Simulation summary

1. TiCoNi₂Si₂ (Pmc2₁), neutral cobalt-site vacancy (V_Co), 24-atom cell, from the pure elements: PBE (remark: doubtful: it includes the strain energy of another functional's geometry) E_f 1.33 eV
2. Zn5S3SeTe (Imm2), neutral Zn vacancy (site 2 of 5), 30-atom cell, from the pure elements: PBEsol E_f 1.98 eV
3. Hf₃NbO₈ (Pmm2), neutral oxygen-site vacancy (V_O) (site 4 of 6), 24-atom cell, from the pure elements: SevenNet-l3i5 (machine-learned potential) E_f 4.54 eV
4. Pb₄SnSe₅ (C2/m), neutral lead-site vacancy (V_Pb) (site 2 of 2), 30-atom cell, from the pure elements: PET-MAD-S 1.6 (machine-learned potential) E_f 1.31 eV